LaB4C4 (P-6m2) was studied in WC (remark: doubtful: the cell and its end members may not have kept one structure), where its E_mix (ref. LaC8 and LaB8, both P6/mmm) equals -328.8 meV atom⁻¹.

LaB2C6 (P6/mmm) was studied in HSE12 (remark: doubtful: it includes the strain energy of another functional's geometry), where its E_mix (ref. LaC8 and LaB8, both P6/mmm) equals -354.1 meV atom⁻¹.